DD-r²SCAN predicts that P_O in α-quartz silica (P3221) (net spin 1 μB at charge +4 and 0 μB at charge +3, in a metastable form at charge +4) (remark: it has rearranged away from the named sites; one charge is never the lowest (negative U); an unsure charge correction; one vibration describes it poorly; such values missed their lab check) has a Huang Rhys factor (charge +4, from the geometry of charge +3) of 51, an effective phonon energy (charge +4, along the +4/+3 configuration coordinate) of 45 meV, a Huang Rhys factor (charge +3, from the geometry of charge +4) of 77, an effective phonon energy (charge +3, along the +4/+3 configuration coordinate) of 33 meV and an emission width at 0 K (electron capture at charge +4) of 0.48 eV.